| Crystal | Functional | Remark | Mo–O distance in the transition state, breaking bond [angstrom] | net Bader charge on the adsorbate in the activated complex [e] | ZPE(TS) − ZPE(reactant state) [eV] |
|---|---|---|---|---|---|
| MoO$_{2}$Cl$_{2}$* → MoOCl$_{2}$* + O* on Mo(110) | rev-vdW-DF2 | the saddle has no imaginary mode on a rigid slab; it probably has a faster way to split; further bonds break past the saddle | 2.79 | -2.25 | -0.01 |